First-principles data

| Crystal | Symmetry | Method | Calculated band gap [eV] |
|---|---|---|---|
| hexagonal AuKTe | P63/mmc | HSE06 | 0.00 |
| orthorhombic Zn14AgTlS16 | Imm2 | r²SCANh | 1.59 |
| Mo2SiC | P63/mmc | r2SCAN | 0.00 |
| trigonal Hf5N6 | P-3m1 | r2SCAN | 0.00 |
| tetragonal Ti2Sr2As2OF2 | I4/mmm | HSE06 | 0.52 |
| Si4Te5Se3 | I-4 | r2SCAN | 2.01 |
| cubic Sc4C3 | I-43d | r2SCAN | 0.58 |
| tetragonal SnBeP2 | I-42d | HSE06 | 1.63 |